Compound	Functional	Remark	Result
Ta_Pd in Pd(100) (site depth 3.9 Å)	r2SCAN+rVV10 on rescaled rev-vdW-DF2 geometries	the same calculation in rev-vdW-DF2 missed its lab check on pure metals	substitution energy (Ta taken from solid Ta, Pd returned to solid Pd) -3.23 eV
Br-substituted RuAl(100) (Al-terminated, one Al → Br, site depth 5.8 Å)	r2SCAN+rVV10 on rescaled rev-vdW-DF2 geometries	the same calculation in rev-vdW-DF2 missed its lab check on pure metals	substitution energy (Br taken from gaseous HBr minus ½ H2, Al returned to solid Al) 4.76 eV